monoclinic Lu2BrClI4 (Pm) by r2SCAN+rVV10 => computed Eg 2.86 eV
W2Mo2S7Se (P3m1) by HSE06+D3(BJ) => computed Eg 1.08 eV